DFT results

When K_In in ZB InP is calculated with DD-RSH-CAM, the r_min(K–P), charge state q = 0 is 2.93 Å, the off-center displacement of K (charge state 0) is 1.29 Å, the r_min(K–P), charge state q = -1 is 2.79 Å, the off-center displacement of K (charge state -1) is 1.06 Å, the r_min(K–P), charge state q = -2 is 2.83 Å and the off-center displacement of K (charge state -2) is 1.05 Å.